Simulation summary

crystal	space group	method	remark	magnetic moment per atom [μB per atom]
orthorhombic LiAuS	Cmme	r2SCAN+rVV10	-	0.00
AgMnCl3	Cmcm	r2SCAN	-	0.00
monoclinic CuMnF4	P21/c	HSE06	-	0.67
Zr2Ti3MoCu2	P4mm	r2SCAN+rVV10	-	0.00
hexagonal GdRuBe4	P-6m2	r2SCAN	-	1.32
tetragonal LuPt2O4	I41/a	r2SCAN	-	0.00
orthorhombic RaOs2O6	Amm2	r2SCAN	-	0.00
cubic Cs2AgCeI6	Fm-3m	r2SCAN+U	the magnetic order is undecided	0.10
tetragonal Ta3Os4SiB2	P4/mbm	PBE	-	0.00
Sr3AlSb3	Pnma	r2SCAN+rVV10	-	0.00
K2NiF4-type Rb2MgF4	I4/mmm	r2SCAN0	-	0.00
tetragonal Li2FeAgAs2	P-4m2	r2SCAN	-	0.00